* Rh$_{6}$Cu$_{5}$Sb (Cmmm, no. 65): DFT (r2SCAN) plasma frequency 4.28 eV, rms Fermi velocity 3.05 ×10⁵ m/s, resistivity times mean free path 10.3 ×10⁻¹⁶ Ω m², lowest plasma frequency 4.09 eV, highest plasma frequency 4.47 eV, resistivity times mean free path along best axis 9.29 ×10⁻¹⁶ Ω m²
* La$_{6}$FeNi$_{2}$ (P2$_{1}$/c, no. 14): DFT (r2SCAN) plasma frequency 1.81 eV, rms Fermi velocity 1.88 ×10⁵ m/s, resistivity times mean free path 30.5 ×10⁻¹⁶ Ω m², lowest plasma frequency 1.67 eV, highest plasma frequency 1.97 eV, resistivity times mean free path along best axis 25.4 ×10⁻¹⁶ Ω m²